alpha-cristobalite SiO2 (101) surface carrying 4.9 × 10¹⁴ single silanols/cm², band of the O-H stretch of hydrogen-bonded OH bonded to Si (2 modes per cell) at the reacting site before the step Hf-O-H* + InMe3 → Hf-O-InMe2* + CH4 (earlier: HfCl4 binds at O-H and loses Cl as HCl, then H2O replaces the grafted group's Cl with OH, releasing HCl (three times)), A_cell = 1.6 nm² by r2SCAN+rVV10 (remark: such values missed their lab check in r2SCAN+rVV10) => harmonic frequency ω of the band's lowest-frequency mode 3331 cm⁻¹, highest harmonic normal-mode frequency within the band 3359 cm⁻¹, harmonic vibrational frequency for an electric field normal to the surface 3355 cm⁻¹, infrared absorption wavenumber (harmonic approx., in-plane field) 3336 cm⁻¹